DFT-r2SCAN predicts that Ac2CuO4 (P4/nmm) has a magnetic moment per atom of 0.00 Bohr magnetons per atom. DFT-r2SCAN gives HgInAlS4 (I-4) a magnetic moment per atom of 0.00 Bohr magnetons per atom. r2SCAN+rVV10 predicts that Ac2TeS2 (P-3m1) has a magnetic moment per atom of 0.00 Bohr magnetons per atom. HSE06+D3 gives Al2CTe (I-42d) a magnetic moment per atom of 0.00 Bohr magnetons per atom. DFT-r2SCAN predicts that CsCu2PaSe4 (Amm2) (remark: the magnetic order is undecided) has a magnetic moment per atom of 0.01 Bohr magnetons per atom. r2SCAN+rVV10 predicts that RbTlLaYSe4 (P2/m) has a magnetic moment per atom of 0.00 Bohr magnetons per atom. r2SCAN+rVV10 gives InSiAsO6 (P312) a magnetic moment per atom of 0.00 Bohr magnetons per atom. DFT-r2SCAN predicts that Nd5GaGe2O13 (P2_1/m) (remark: 4f moments left out) has a magnetic moment per atom of 0.00 Bohr magnetons per atom. DFT-r2SCAN predicts that ZnGa2GeAs4 (I-4) has a magnetic moment per atom of 0.00 Bohr magnetons per atom. DFT-r2SCAN gives SnTa2O6 (P2_1/m) a magnetic moment per atom of 0.00 Bohr magnetons per atom. DFT-r2SCAN gives Y15AuTi15MoO56 (R-3m) a magnetic moment per atom of 0.00 Bohr magnetons per atom. DFT-r2SCAN gives Sr3AsBr3 (Pm-3m) a magnetic moment per atom of 0.00 Bohr magnetons per atom. r2SCAN+rVV10 gives Cs2K2Mg3F10 (Cmce) a magnetic moment per atom of 0.00 Bohr magnetons per atom. r2SCAN+U gives Sc2VO5 (P2_1/m) (remark: the magnetic order is undecided) a magnetic moment per atom of 0.12 Bohr magnetons per atom. DFT-r2SCAN predicts that ScZr2NbC2N2 (R-3m) has a magnetic moment per atom of 0.00 Bohr magnetons per atom. DFT-r2SCAN predicts that CoCu7Al6 (R-3m) has a magnetic moment per atom of 0.00 Bohr magnetons per atom.